* TaHfInC [P6̄m2], in the unit cell of TaNbInC: r²SCAN phonon-limited basal-plane resistivity at 300 K 21.14 μΩ cm, c-axis resistivity due to electron-phonon scattering at 300 K 37.91 μΩ cm, electron-phonon coupling parameter 0.280, 300 K electron mean free path 9.504 nm